DFT results

formula, space group, method, HSE06 hole DOS mass [m0]
gamma-In₂Se₃, -, "HSE06 with spin-orbit coupling where it matters, at 300 K", 1.40
wurtsalt ZnZrN₂, -, "HSE06 with spin-orbit coupling where it matters, at 300 K", 0.84
InGa₃N₄, "Cm, #8", "HSE06 with spin-orbit coupling where it matters, at 300 K", 1.32
chalcopyrite BeSnAs2, I-42d, "HSE06 with spin-orbit coupling where it matters, at 300 K", 0.29